DFT results

With r2SCAN with hybrid band edges, we obtain for the Ti0.6Hf0.4O2/Si insulator-semiconductor interface (remark: a learned potential made the glass; this method failed its lab check) a CBO (Ti0.6Hf0.4O2 relative to Si) of 0.30 eV and a VBO (barrier for holes) of 3.497 eV.